First-principles data

Q: What does PET-MAD-S 1.6 (machine-learned potential) give for the C54-TiSi2(001) surface (6.4 Å film)?
A: The surface energy is 1.97 J/m².

Q: What does PBE give for the In2BP2As(100) surface (I-4m2) (3.8 Å film) (remark: doubtful: it includes the strain energy of another functional's geometry)?
A: The surface energy is 0.30 J/m².

Task: estimate the WC result for the chalcopyrite CuTlSe2(110) surface (8.3 Å film).
Answer: surface energy 0.37 J/m²

Task: estimate the PET-OMAD-S (machine-learned potential) result for the Ti2Nb5(110) surface (C2/m) (13.5 Å film).
Answer: surface energy 2.12 J/m²

Task: estimate the PET-MAD-S 1.6 (machine-learned potential) result for the FeSi-type AuBe(001) surface (9.3 Å film).
Answer: surface energy 1.24 J/m²

Task: estimate the PBE result for the (11-20) surface of delafossite PdCoO2 (R-3m) (8.4 Å film).
Answer: surface energy 1.56 J/m²

Q: What does r²SCAN+D3(BJ) give for the (010) surface of MgCd3O4 (Amm2) (8.7 Å film) (remark: doubtful: it includes the strain energy of another functional's geometry)?
A: The surface energy is 2.34 J/m².

Task: estimate the PBEsol result for the LaSbO4(010) surface (Pbcn) (19.4 Å film).
Answer: surface energy 0.98 J/m²

Q: What does PBE give for the (001) surface of HfSe2 (P21/c) (6.6 Å film)?
A: The surface energy is 0.25 J/m².

Task: estimate the MS2 result for the (110) surface of zinc-blende GaAs (F-43m) (10.0 Å film) (remark: doubtful: it includes the strain energy of another functional's geometry).
Answer: surface energy 0.71 J/m²
When the (110) surface of GaAs (F-43m) is measured, the surface energy is 0.87 J/m² ((110) face, fracture energy, fracture experiments).

Task: estimate the revPBE result for the W2MoSi6(001) surface (C222) (6.6 Å film) (remark: doubtful: it includes the strain energy of another functional's geometry).
Answer: surface energy 1.93 J/m²

Task: estimate the PBEsol result for the (100) surface of LaMnSi (P4/nmm) (8.0 Å film).
Answer: surface energy 1.33 J/m²